DFT results

[DFT (r2SCAN)] CoInRu3Sc3 [R-3m, no. 166]: density = 7.86 g/cm³, energy above competing phases = 53 meV/atom, cohesive energy = 5.19 eV/atom, states at Fermi level = 0.56 per eV per atom
[DFT (r2SCAN)] Mg2MoB6 [P6/mmm]: volume = 9 Å³/atom
[DFT (r2SCAN)] CoSbSe [P213, no. 198], (100) facet, non-spin-polarized: ionization potential = 5.0 eV
[hybrid DFT (HSE06)] As2CdMgZn [P21/m, no. 11]: calculated band gap = 0.7 eV
[r2SCAN+rVV10] MgHgSi2As4 [I-4]: volume = 23 Å³/atom
[r2SCAN+rVV10] sodium tin bromide [R3c, no. 161], (11-23) facet: surface energy = 0.2 J/m2
[r2SCAN+rVV10] GeNbRh [Pnma, no. 62], (210) facet: work function = 4.7 eV
[a fit to the RPA's screening (on r2SCAN's bands)] LaMg2N4Ta [I-42m, no. 121]: inverse range of the screening = 1.36 Å⁻¹
[r2SCANh] Au2BeCdCs2Te4 [C222, no. 21]: calculated least direct gap = 3.01 eV, density = 6.03 g/cm³
[HSE06 with spin-orbit coupling] Bi2Sb2C3H6Te5Cl2 [P1, no. 1]: spin splitting at the conduction edge in HSE06 = 17 meV, linear coefficient of the conduction edge's spin splitting in HSE06 = 0.84 eV Å, share of Rashba's pattern in the conduction edge's spins in HSE06 = 97 %, share of the conduction edge's spins on one axis in HSE06 = 53 %, overall share of the conduction edge's spins on one axis in HSE06 = 53 %, valley splitting of the valence edge in HSE06 = 0.000 meV
[r2SCAN+rVV10, averaged at 300 K] CdZnInOF5 [Cmmm]: mean hole mass = 3.23 mₑ
[r2SCAN+rVV10] As3Cd3Hg3Se12SnTl [P1, no. 1], (111) facet: surface energy = 0.4 J/m2
[hybrid DFT (HSE06)] AuCuGa2Te4 [Pc, no. 7]: calculated least direct gap = 0.93 eV, density = 6.56 g/cm³, energy above competing phases = 13 meV/atom
[DFT (r2SCAN)] Cs3Ag [P-6m2], (10-16) surface: surface energy = 0.1 J/m2
[DFT (r2SCAN)] calcium metagermanate [I41/a, no. 88]: shear modulus = 67 GPa, Young's modulus = 172 GPa [experimental value: CaGeO3 (perovskite, Pnma): shear modulus 109 GPa (isotropic aggregate)]
[DFT (r2SCAN)] Be4CoCuFe2 [P4/mmm, no. 123]: largest atomic moment = 2.43 μB, magnetisation = 0.00 T, size of the spin polarisation at Fermi level = 0.00 %, lead of parallel spins over the best other order = -8 meV per magnetic atom
[DFT (r2SCAN)] Ta2VRe2 [P4/mmm], (111) surface: work function = 4.5 eV
[DFT (PBEsol)] Ti4Nb2GaAlH2 [I4/mmm], (110) surface: surface energy = 2.1 J/m2
[DFT (r2SCAN)] EuIn4Ni [Cmcm, no. 63]: bulk modulus = 62 GPa
[r2SCAN+rVV10] In3Se4 [R-3m]: spin polarisation of the current, negative for the minority spin = 0.00 %, root-mean-square Fermi velocity = 8.81 10⁵ m/s, lowest plasma frequency of any direction = 1.21 eV, resistivity times mean free path = 38.4 10⁻¹⁶ Ω m², resistivity times mean free path, along the best axis = 26.8 10⁻¹⁶ Ω m², resistivity times mean free path, along the worst axis = 276.9 10⁻¹⁶ Ω m²
[hybrid DFT (HSE06)] K3Mn2O8 [R3m, no. 160]: calculated band gap = 0.9 eV
[DFT (r2SCAN)] Cu2SiTe3 [Cc, no. 9], (13-3) facet (remark: may be polar): surface energy = 0.4 J/m2
[DFT (r2SCAN)] GaIrSi [Aea2, no. 41]: volume = 15 Å³/atom
[DFT (r2SCAN)] YAcO3 [Pnma]: shear modulus = 66 GPa, Young's modulus = 171 GPa